| compound | space group | case | method | remark | result |
|---|---|---|---|---|---|
| (0001)-oriented rhombohedral Nb<sub>6</sub>Zn<sub>7</sub> surface | R-3m, rhombohedral | - | RPBE | on the Nb side of (0001), next to Nb | ΔE‡(CO* dissociation, RPBE) 1.10 eV; CO dissociation TS energy (RPBE) -0.95 eV |
| Hf2Zr3N4 | P-3m1 | (0001) surface | RPBE | on (0001), next to Zr | ΔE‡(CO* dissociation, RPBE) 0.92 eV; CO dissociation TS energy (RPBE) -1.91 eV; RPBE dissociative adsorption energy of CO (adjacent fragments) -4.75 eV |